At the RPBE on rescaled r2SCAN geometries level, the P–vacancy complex in Ru in P63/mmc, hexagonal (P next to 12 Ru, including the vacancy's formation, P taken from P2 gas) (remark: not checked against measurements) shows a solution energy E_sol excluding zero-point energy of -0.30 eV and a ZPE-corrected solution energy (ZPE from r2SCAN) of -0.30 eV.
At the LAK with a full core hole on r2SCAN geometries level, an O atom (neighbours Ga at 1.86 Å (which has 4 O), Zn at 1.98 Å (5 O), Ga at 2.09 Å (6 O), In at 2.39 Å (3 O); 3.49 Å from the defect) at an O vacancy (charge 0; the missing O was bonded to 1 In, 1 Ga and 2 Zn; nearest metals In at 1.5 Å, Ga at 1.8 Å, Zn at 2.2 Å, Zn at 2.7 Å and Ga at 3.5 Å) in amorphous InGaZnO4 (cooled at 3 K/ps) (remark: such values missed their lab check; a learned potential made the glass; includes a lasting rearrangement of the glass) shows an O K-edge XAS onset shift vs. the same atom in the defect-free structure of 0.15 eV and a defect-induced shift of the same atom's O K-edge absorption centroid of -0.13 eV.
At the r2SCAN meta-GGA level, an O atom (bonded to 4 Ga; 3.57 Å from the defect) at interstitial H (charge -1; as a hydroxyl; nearest metals Ga at 2.4 Å, Ga at 2.4 Å, Ga at 2.4 Å, Ga at 2.5 Å and Ga at 2.8 Å) in amorphous In-Ga-Zn oxide (In:Ga:Zn = 1:4:1) (remark: such values missed their lab check; a learned potential made the glass; it may ionize in a larger cell; metals trap two of the electrons, and in HSE06 such forms are almost never as stable as charge +1) shows a ¹⁷O NMR quadrupolar coupling parameter C_Q of 3.63 MHz and an electric field gradient asymmetry parameter of 0.46.
At the r2SCAN meta-GGA level, the aluminum–tin complex (Al_Zn–Sn_Zn) in B4 ZnO (charge +1, atom: O with 1 Al at 1.76 Å, 2 Zn at 2.00 Å and 1 Sn at 2.39 Å, 1.8 Å from the defect) shows a ground-state Bader charge of O of -1.44 e and a change in O Bader charge relative to the perfect crystal of -0.17 e.
According to rev-vdW-DF2//r2SCAN+rVV10, the reaction Zr* + F* + SiCl4(g) → ZrCl* + SiFCl3(g) at a top Zr atom (originally bonded to 6 F) on β-ZrF4(-111) (1.80 nm² cell) (remark: not checked against measurements) has a reaction energy of the ligand's uptake of -0.19 eV.
According to r2SCAN+rVV10, the band of the rock of CH3 bonded to N (mixed with the bend of OH bonded to Si; the 2nd highest in wavenumber of 4 such; one mode per cell) at the reacting site after the step O-H* + O-Hf(C5H5)(NMe2)2* → (O)2Hf(C5H5)(NMe2)* + HNMe2 (earlier: HfCp(NMe2)3 binds at O-H and loses NMe2 as HNMe2) on amorphous SiO2 surface model (OH coverage = 4.1 nm⁻²) (1.5 nm² cell) (remark: such values missed their lab check in r2SCAN+rVV10; one small patch, and a learned potential made the glass; the product may have lower forms) has a harm. freq. of 1157 cm-1 and a harmonic band position after H → D exchange of 928 cm-1.
According to LAK on r2SCAN geometries, a Ga atom (bonded to 4 O; 3.29 Å from the defect) at an O vacancy (charge +2; the missing O was bonded to 2 In and 2 Zn; nearest metals Zn at 1.8 Å, Zn at 2.1 Å, In at 2.3 Å, In at 2.7 Å and Ga at 3.3 Å) in amorphous phase of In-Ga-Zn-O with 2:1:1 cation stoichiometry (remark: such values missed their lab check; a learned potential made the glass; includes a lasting rearrangement of the glass) has a nuclear quadrupole coupling constant C_Q of ⁷¹Ga of -14.8 MHz.
At the HSE06 hybrid DFT level, a lanthanum-on-indium substitution (La_In) in wurtzite InN (with the pure elements as reservoirs) (remark: an unsure finite-size correction; a hybrid suits this metal reservoir poorly; not checked against measurements) shows a formation energy (EF = Eg/2) of -2.45 eV, a favoured charge state with the Fermi energy at the middle of the band gap of 0.00 e and a defect formation energy ΔHD,q (q = 0, EF = EV) of -2.45 eV.
At the HSE06 hybrid DFT level, an iron interstitial (Fe_i) in diamond cubic Si (in its lowest form at each charge) shows a (+/0) CTL above the VBM of 0.74 eV, a pressure coefficient of ε(+1/0) − EV of -28 meV/GPa and a shift per unit pressure of the (+1/0) trap depth measured from the conduction band edge, EC − ET of 10 meV/GPa. As measured, Si (Fd-3m) has a defect level above the valence band of 0.385 eV (for Fe, donor, 0/+, interstitial).
At the r2SCAN ΔSCF on r2SCAN+rVV10 geometries level, a C atom (bonded to 2 H, C and S) of intact adsorbed BuSH on hydroxylated monoclinic HfO2(-111), with 2.3 terminal OH and 2.3 bridging OH per nm² (coverage 0.76 per nm²) (remark: not checked against measurements) shows a core-level C 1s binding-energy shift (relative to C bonded to 2 H, C and S in gaseous BuSH) of -0.77 eV, an initial-state part of the C 1s shift (relative to C bonded to 2 H, C and S in gaseous BuSH) of 0.49 eV and a final-state (screening) part of the C 1s shift (relative to C bonded to 2 H, C and S in gaseous BuSH) of -1.26 eV.
At the r2SCAN+rVV10 level, adsorption structure of MoCl5 on bare, non-hydroxylated m-ZrO2(-111) (coverage 0.75 per nm², reacted: split into MoCl4 (on O and Zr) and Cl (on Zr), 1 Mo-Cl bond opened) (remark: not checked against measurements; other products may be lower) shows a reaction energy for chemisorption from the gas, with reaction at the surface (negative = exothermic) of -3.79 eV.
According to DFT (PBEsol), polar o-Hf0.5Zr0.5O2 with 6.25% of the cations replaced by Y and 1.56% of the O sites left vacant as compensation ((001) film at 0% biaxial strain, one quasi-random Hf15Zr15Y2O63 cell, uniform polarization reversal through the tetragonal structure) (remark: the same calculation in r2SCAN+rVV10 missed its lab check; real films switch at far lower fields) has an intrinsic coercive field for forward switching, from the steepest slope of the energy path of 10.7 MV/cm and a backward-switching intrinsic Ec, from the steepest gradient of the energy–polarization path of 7.8 MV/cm.
According to r2SCAN+rVV10, a short-circuited SrVO3(001)/ZrO2(001)/SrVO3(001) capacitor with a polar Pca2_1 film and VO2-terminated electrodes (8 cation planes thick, cubic perovskite SrVO3 strained to fit the film, abrupt single-domain model, polarization counted from cubic fluorite) (remark: not checked against measurements; the electrode is strained by up to 6.3%; an electrode reconstructed; sensitive to spin) has a dielectric displacement at the film centre of 71.4 μC/cm².
At the DFT-LDA level, wz-GaN:Ca,Ti with 16.7% Ca and 16.7% Ti as percentages of all cation sites ((0001) film at 0% biaxial strain, one quasi-random Ga32Ca8Ti8N48 cell, single domain) (remark: the same calculation in r2SCAN+rVV10 missed its lab check) shows a substrate-clamped piezoelectric constant d33,f in the out-of-plane direction of 5.30 pm/V.
At the r2SCAN+rVV10//rev-vdW-DF2 level, the surface reaction HCOOH(ads) + Cl(ads) → HCOO(ads) + HCl(ads) on Cu(111) (remark: not checked against measurements) shows an energy of reaction with all species adsorbed separately of 0.89 eV.
At the r2SCAN meta-GGA level, interstitial O near the interface of HfO2/SiO2 on Si(001) (0.8 Å into the Si from interface 1, the upper (001) face of Si against SiO2, bonded to 2 Si at charge 0) (remark: one site in one model; shallow levels aren't counted) shows an equilibrium charge state for any Fermi level position in the Si gap of 0.00 e.
At the r2SCAN-D4//ωB97X-D3(BJ) level, the product complex of the gas-phase ligand exchange Zn(C2H5)2 + AlH3 → ZnH(C2H5) + AlH2(C2H5) (singlet) (remark: not checked against measurements) shows a ΔH_298 with respect to the isolated reactants of -133.9 kJ/mol.
At the r2SCAN+rVV10 level, a shorted FeCAP made of (001)-oriented Pca21 Hf0.5Zr0.5O2 and W(110) electrodes (8 cation planes thick, ordered alloy, bcc W strained to fit the film, abrupt single-domain model, polarization counted from cubic fluorite, with Nb in place of all the outermost cations and 1/2 O added for each outermost cation at its top interface, polarized toward the top interface, planes counted from the interface that the polarization points away from) (remark: not checked against measurements) shows a cation–anion polar displacement along the film normal in cation plane 8 of 0.40 Å.
At the HSE06 hybrid DFT level, Mn on Si's site in Si2N2O in Cmc21 (in its lowest form at each charge) (remark: the supercell may bias an open shell's anisotropy; not checked against measurements) shows a ΔE^f (q = -1, EF = Ev, hydrostatic, ΔV/V0 = -1.5%) of 133 meV, a ΔE^f (q = -1, EF = Ev, hydrostatic, ΔV/V0 = +1.5%) of -138 meV, a strain-induced shift in formation energy under -2% in-plane biaxial strain on (001), q = -1, EF = E_VBM of 344 meV, a strain-induced shift in formation energy under +2% in-plane biaxial strain on (001), q = -1, EF = E_VBM of -410 meV, a ΔEf (q = -1, EF = E_VBM) at -1% strain under uniaxial stress along [100] of 75 meV and a ΔEf (q = -1, EF = E_VBM) at +1% strain under uniaxial stress along [100] of -90 meV.
According to r2SCAN on r2SCAN+rVV10 geometries, one Kr atom in non-crystalline SiOCN with 11 atom % H (represented by Si40O40N18C10H14) (remark: not checked against measurements; the glass is a bond-switching model) has an E_sol (most stable site, vs. free gas, < 0 if bound, median of 5 cells) of -0.09 eV.
At the r2SCAN meta-GGA level, CoSi2 in Fm-3m (fluorite-type structure, under a constant hydrostatic tension of 2 GPa, in tension along [100], other stresses relaxed, stress and strain counted from the hydrostatic state) (remark: run without spin, though a magnetic state lies lower at the highest stress; past the first instability in r2SCAN) shows a true stress at 30% tensile strain of 29.4 GPa, a true stress at 32.5% tensile strain of 31.6 GPa, a true stress at 35% tensile strain of 33.5 GPa, a true stress at 37.5% tensile strain of 35.1 GPa, a true stress at 40% tensile strain of 36.6 GPa and a true stress at 42.5% tensile strain of 37.7 GPa.
According to a collision-limit estimate on ωB97M-V//PBE0-D3(BJ), the gas-phase reaction Ti(NMe2)3(acac) → Ti(NMe2)2(acac) + NMe2 (acac: acetylacetonato) (remark: not checked against measurements) has a log10 of the upper limit to the high-pressure-limit rate constant (s⁻¹) at 200 °C of -8.1, a log10 of the upper limit to the high-pressure-limit rate constant (s⁻¹) at 300 °C of -3.2 and a log10 of the upper limit to the high-pressure-limit rate constant (s⁻¹) at 400 °C of 0.2.
According to optB88-vdW//PBE0-D3(BJ), the gas-phase reaction Co(acac)2 → Co(acac) + acac (acac: acetylacetonate) (remark: not checked against measurements) has a reaction enthalpy at 298 K of 391.3 kJ/mol.
According to harmonic transition-state theory on optB88-vdW//rev-vdW-DF2, the reaction Mo((CH3)3CN)2* → Mo(CH3C(CH2)(CH3)N)((CH3)3CN)* + H* on Si-terminated Mo3Si(110) (remark: the same calculation in rev-vdW-DF2 missed its lab check on barriers) has a log10 k_fwd (s⁻¹) at 200 °C of 2.0, a log10 k_fwd (s⁻¹) at 300 °C of 3.8, a log10 k_fwd (s⁻¹) at 400 °C of 5.1 and a log10 of the reverse rate coefficient in s⁻¹ per surface site at 300 °C, for unit coverages of the reacting species of 9.5.
At the r2SCAN+rVV10 level, initially bare Mo(100), after adsorbing 2.5 N per nm² (0.79 nm² cell) (remark: r2SCAN+rVV10's magnetism here may be an artefact) shows an initial mean Bader charge of surface Mo later bonded to 1 added N of -0.05 e, a Q_Bader (mean, after modification) of surface Mo bonded to 1 added N of 0.25 e, an average backbond length to Mo before the modification for surface Mo bound to 1 of the added N (intact backbonds only) of 2.706 Å and a final mean length of surviving Mo–Mo back bonds at surface Mo coordinated by 1 added N of 2.767 Å.
According to r2SCAN+rVV10, t-phase (P42/nmc) ZrO2 with Si dopants on 6.25% of cation sites and non-charge-compensating vacancies on 1.56% of O sites (stress-free, one quasi-random Zr30Si2O63 cell) (remark: not checked against measurements) has an average high-frequency dielectric constant ε∞ of 5.18.
At the ωB97M-V/SMD//B3LYP-D4 level, the first transition state in the aqueous cleavage of the Sn-N bond of Sn(OH)3-NHSn(OH)3 (a cluster model of the oxidised surface of a nitride of Sn) by HCl (3 further explicit waters, etchant at 1 mol/L, its parts already together, a path on which the metal first binds the new group; at this point: Sn-Cl forms) shows a Wiberg bond index of the Sn–N bond to the leaving group of 0.54, an IAO partial charge of the central Sn of 1.92 e, a q_IAO(leaving N) of -0.96 e and a Wiberg index for the partially formed Sn-Cl bond of 0.12.
At the DFT-LDA level, zirconium-doped wurtzite Al0.75Sc0.25N (6.25% of the cation sites) with 2.08% compensating cation vacancies ((0001) film at -1% biaxial strain, one quasi-random Al32Sc12Zr3N48 cell) (remark: not checked against measurements) shows a κ⊥ (static, perpendicular to c, fixed strain) of 9.94 and a clamped static relative permittivity along the c axis of 15.27.
At the B2GP-PLYP-D3(BJ)//ωB97X-D3(BJ) level, gaseous TaCl2(OEt)⁻ (doublet, anion of: dichloro(ethoxo)tantalum) shows a quartet–doublet electronic energy gap (EQ − ED) of 0.36 eV.
According to CCSD(T)//ωB97X-D3(BJ), the reaction MgCl(OH)(g) + e⁻ → MgCl⁺(g) + OH(g) + 2e⁻ (remark: not checked against measurements) has a 0 K thermochemical threshold energy of 12.42 eV.
At the HSE06-D3(BJ)//r2SCAN+rVV10 level, the reaction [C4H9O3P]H* + Ru(EtCp)2 → [C4H9O3P]Ru(EtCp)* + EtCpH (Ru(EtCp)2 = bis(ethylcyclopentadienyl)ruthenium) at a full inhibitor layer of butylphosphonic acid (bound by BuPO3H2 + OH* → PC4H10O3* + H2O; 4.7 per nm²), less one molecule per cell, on amorphous Ta2O5 film surface with an areal OH density of 4.7/nm² (1.27 nm² cell) (remark: not checked against measurements; from a constrained structure, not a true saddle; one patch of a glass that a learned potential made; the reference layer relaxed to a lower form; the slab has a lower form) shows an energy of the transition state with respect to the separated reactants of 0.50 eV and a transition-state energy relative to the adsorbed state of 1.28 eV.
At the r2SCAN meta-GGA level, a regular Si-Si bond with added H near the interface of SiO2 on Si(001) (0.2 Å into the amorphous SiO2 from interface 2) (remark: one site in one model; a metastable level in HSE06; the passivant doesn't stay bonded at the defect; the defect moves or rebonds away from this site; the same calculation in HSE06 missed its lab check) shows an Et − Ev (+1/0), Si of 0.53 eV and an Et − Ev (0/-1), Si of 0.56 eV.